Simulation summary

Task: estimate the r2SCAN+rVV10 result for the ligand transfer F* + SiHCl3 → Cl* + SiHFCl2, which hands Cl to a top Zn atom (originally bonded to 4 F and 1 O) on F-terminated wurtzite ZnO(10-10) with 11.9 F/nm² (in-plane supercell area: 1.34 nm2) (remark: the ligand ends on another atom; the surface is metastable, as it has a lower form).
Answer: product-state Cl-Zn distance between the atoms intended to bond 4.94 angstrom